First-principles data

Task: estimate the DFT-r2SCAN result for Si_i at the C core of the Lomer edge dislocation in SiC (F-43m) (Burgers vector 1/2⟨110⟩, line along ⟨110⟩, glide plane (001), core structure: 5/7 ring, one defect per 12.3 Å of line) (remark: an electronic state is unsure; the crystal between the cell's cores is strongly sheared).
Answer: distance of the lowest-energy site from the dislocation core centre, charge state 0 0.8 angstrom and excess Voronoi volume of its most stable site in the clean dislocation core, for charge state 0 5.5 %